Computed values

With MACE-MPA-0 (machine-learned potential), we obtain for GeCSi2O8 (C2) a G_Hill of 41.55 GPa and a Hill Young's modulus EH of 88.30 GPa.